Within linear response in r2SCAN, MoB2 (R-3m) (spin-orbit: if heavy) is found to have an electron-phonon coupling parameter λel-ph of 0.67.

Within HSE, CaMnNH (P21/m) is found to have a calculated minimum direct band gap of 1.78 eV.

The (011) surface of Cs5SiBiAs2 (Pnma) was studied in r²SCAN, where its surface energy γ equals 0.21 J/m^2.

NaAu3Hf2O6 (C2/m) was studied in r²SCAN, where its G equals 37 GPa and its Young's modulus of elasticity equals 99 GPa.

ZnPtSc2 (Fm-3m) was studied in r²SCAN, where its theoretical density equals 8.11 g/cm³, its signed distance to the hull of all other phases (positive above) equals -1 meV per atom, its cohesive energy equals 4.69 eV atom⁻¹ and its DOS at the Fermi level equals 0.50 per eV per atom.

Ca5SrO6 (C2/m) was studied in PBE0, where its V/N equals 14.3 A^3/atom.

LuRbF4 (Cmcm) was studied in r²SCAN, where its theoretical density equals 4.65 g/cm³, its signed distance to the hull of all other phases (positive above) equals 51 meV per atom and its cohesive energy equals 5.34 eV atom⁻¹.

perovskite LuGaO3 (Pnma) was studied in r²SCAN, where its total magnetic moment per atom equals 0.00 μB per atom.

The (105) surface of Mo2O (I41/amd) was studied in r²SCAN, where its workfunction equals 3.76 eV.

NaNbO2 (P63/mmc) was studied in r2SCANh, where its calculated energy band gap equals 2.29 eV.

PtC2O2Cl2 (Pma2) was studied in rev-vdW-DF2, where its theoretical density equals 3.25 g/cm³ and its signed distance to the hull of all other phases (positive above) equals 159 meV per atom.

Lu2ZrS5 (Pnma) was studied in vdW-DF-cx, where its calculated minimum direct band gap equals 1.29 eV.